| Crystal | Theory | Energy barrier measured from the isolated adsorbed reactants [eV] |
|---|---|---|
| CH3C(CH)CHC(CH2)CH2* + O* -> CH3C(C)CHC(CH2)CH2* + OH* on Ru (10-15) | RPBE//rev-vdW-DF2 | 1.33 |